At the DFT-HSE06 level, C on O's site with added H near the interface of amorphous Al2O3 on bixbyite In2O3(001) (6.2 Å into the bixbyite In2O3 from interface 1) (remark: one site in one model; one charge is only metastable; the passivant doesn't stay bonded at the defect; includes a wider rearrangement of the stack; an unsure charge correction; its depth differs with its charge; this method missed its lab check) shows a transition level above valence band of bixbyite In2O3 (+5/+4) of 3.10 eV.